Simulation summary

r²SCAN+rVV10 gives the Rh(111)/Pca2_1-Hf0.5Zr0.5O2(111)/Rh(111) junction in short circuit (6 cation planes thick, ordered alloy, fcc Rh strained to fit the film, abrupt single-domain model, polarization counted from cubic fluorite, with 1/2 H added for each outermost cation at its top interface, polarized away from the top interface, at the interface that the polarization points away from) (remark: not checked against measurements) a number of contacts per unit area between film Hf and electrode Rh atoms of 15.5 per nm², a minimum distance between Hf in the film and Rh in the electrode of 3.07 Å, an average Hf(film)–Rh(electrode) contact distance of 3.49 Å, a number of contacts per unit area between film Zr and electrode Rh atoms of 11.0 per nm², a minimum distance between Zr in the film and Rh in the electrode of 3.23 Å and an average Zr(film)–Rh(electrode) contact distance of 3.46 Å.